Calculated properties

r2SCAN predicts that BaSrGa2Si2 (P-3m1) has a mean atoms-in-molecules (AIM) charge on Ba of 1.15 e, a mean atoms-in-molecules (AIM) charge on Sr of 1.35 e, a mean atoms-in-molecules (AIM) charge on Ga of -0.41 e and a mean atoms-in-molecules (AIM) charge on Si of -0.84 e.